{"formula": "melt-quenched amorphous SiO2–La2O3–MgO (67.1 mol% SiO2, 22 mol% La2O3, 11 mol% MgO)", "xc": "r²SCAN+rVV10", "remark": "a learned potential made the glass", "high-frequency relative permittivity (ε_∞)": 3.02, "static relative permittivity": 12.1}